HSE06 (partly with r²SCAN force constants) + T-matrix and Boltzmann transport run on 4H-carborundum, silver substitutional on silicon, 4H crystal at 300 K, h site of the Si sublattice, uncharged defects, spin 2S = 3, n_def = 1×10²⁰ cm⁻³, RTA solution (remark: the same calculation in r2SCAN missed its lab check; leaves out scattering by the defect's spin or reorientation; from a small supercell, whose images affect the defect strongly) finished: upper cutoff frequency for 50% of the cumulative phonon thermal conductivity = 2.6 THz, phonon mean free path at 50% cumulative thermal conductivity = 490 nm